First-principles data

Within vdW-DF2, the (110) surface of V5MoFe4 in #123 (4.1 Å film) (remark: doubtful) is found to have a calculated band gap Eg of 0.0 eV.
Within HSE06, PdCoNiRhO6 in #146 is found to have a calculated band gap Eg of 1.3 eV.
The (100) surface of Zr2Ni2Au in #127 (10.4 Å film) was studied in HSE06, where its calculated band gap Eg equals 0.0 eV.
Within HSE06, the (001) surface of K2SCl6 in #12 (11.1 Å film) is found to have a calculated band gap Eg of 3.1 eV.
Within sX-LDA, Cu2Ga2SeTe3 in #8 is found to have a calculated band gap Eg of 0.5 eV.
The (010) surface of Ca2NiCuSn4 in #38 (4.4 Å film) was studied in PBEsol, where its calculated band gap Eg equals 0.0 eV.
Within PBEsol, the (001) surface of Fe2Ir in #12 (17.5 Å film) is found to have a calculated band gap Eg of 0.0 eV.
The (110) surface of La2CoAg in #11 (10.3 Å film) was studied in r²SCAN+rVV10, where its calculated band gap Eg equals 0.0 eV.